Task: estimate the r²SCAN result for NaPd3Si2 (Imm2).
Answer: imaginary part of the dielectric constant due to interband transitions at 3 eV 9.4 and imaginary part of the dielectric constant due to interband transitions at 5 eV 6.3